Computed values

| formula | space group | case | functional | result |
|---|---|---|---|---|
| monoclinic Li2Be2S3 | C2/c | - | hybrid DFT (HSE06) | calculated least direct gap 4.90 eV; calculated band gap with spin-orbit coupling 4.70 eV |
| triclinic C11H14N3O5P | P-1 | - | r2SCAN+rVV10 | mean Bader charge (C) 0.14 e; mean Bader charge (H) 0.15 e; mean Bader charge (P) 3.59 e; mean Bader charge (O) -1.33 e; mean Bader charge (N) -0.16 e |
| monoclinic Ba3SrY8Cu4O20 | Pm | - | DFT (r2SCAN) | bulk modulus 133 GPa |
| rhombohedral Sc4Ni2CuAg | R-3m | - | DFT (r2SCAN) | unscreened plasma energy of free electrons 5.22 eV; lowest plasmon 12.69 eV; sunlight absorbed by an opaque piece 41 %; daylight through a 10 nm film 41 %; width of hyperbolic range 0.00 eV; mean interband ε2 from 800 to 2500 nm 13 |
| tetragonal SrNp2N4 | I41/amd | - | DFT (r2SCAN) | effective density of valence states at 300 K 1.1e+20 per cm³; distance to the next valence band of its spin 0.00 eV; distance to the valence top of the other spin 1.14 eV |
| monoclinic Cs2HfMo3O12 | C2/c | - | DFT (r2SCAN) | electrons per atom (filled shells, Cs 5p) 6.0; band centre from the valence band top (filled shells, Cs 5p) -5.42 eV; electrons per atom (filled shells, Hf 5d) 1.6; band centre from the valence band top (filled shells, Hf 5d) -3.02 eV; electrons per atom (filled shells, Mo 4d) 3.4; band centre from the valence band top (filled shells, Mo 4d) -3.36 eV |
| orthorhombic Ca4GaSn3 | Pmm2 | - | DFT (r2SCAN) | mean interband ε2 from 800 to 2500 nm 8.5 |
| cubic YZrZn4 | F-43m | - | DFT (r2SCAN) | magnetisation 0.21 T; spin polarisation at Fermi level 47 % |
| SrMg2Au | Cmcm | - | DFT (r2SCAN) | absorption of a small sphere in water (400 to 700 nm) 20 μm²/μm³; absorption of a small sphere in water (700 to 1350 nm) 6.1 μm²/μm³ |
| Ba2Ag4SnGe3 | P-4m2 | 119Sn Mössbauer spectrum | DFT (r2SCAN) | isomer shift against CaSnO3 or SnO2 (Sn) 2.22 mm/s; quadrupole splitting (Sn) 1.47 mm/s; field gradient Vzz (Sn) -17.7 ×10²¹ V/m²; field gradient's asymmetry (Sn) 0.00 |
| orthorhombic Ni2InSn | Pmmn | - | DFT (r2SCAN) | electrons per atom (filled shells, Sn 5s) 1.5; band centre from the Fermi level (filled shells, Sn 5s) -7.40 eV; electrons per atom (filled shells, Sn 5p) 2.7; band centre from the Fermi level (filled shells, Sn 5p) -3.32 eV |
| monoclinic KGaI4 | P21/c | - | r2SCAN+rVV10 | formation energy -0.98 eV/atom |
| trigonal Y2Ga6Al | P-3m1 | - | DFT (r2SCAN) | volume 18.8 Å³/atom |
| trigonal BaMnTcO6 | P312 | - | r2SCAN+SOC | orbital moments (spins along c, Mn) -0.016 μB; orbital moments (spins along c, Tc) -0.010 μB; orbital moments (spins along [1 −1 0], Mn) -0.021 μB; orbital moments (spins along [1 −1 0], Tc) -0.052 μB |
| Rh3Cu | I4/mmm | - | DFT (r2SCAN) | bulk modulus 249 GPa |
| tetragonal NpNi2Ge2 | I4/mmm | - | DFT (r2SCAN) | net magnetic moment 0.00 μB/atom |